DFT results

Q: What does DD-PBE0 on HSE06 geometries give for Fe on Zr's site in monoclinic ZrO2 [P21/c] (charge -2, spin 2, about C1 symmetry, nucleus: Zr with 7 O at 1.96 to 2.34 Å, 3.87 Å from the atom with the most spin) (remark: hardly checked against measurements for such a metal; the isotropic part is numerically unsure by about 3 MHz; the isotropic part lacks core polarization)?
A: The isotropic ⁹¹Zr HFCC is -1.73 MHz.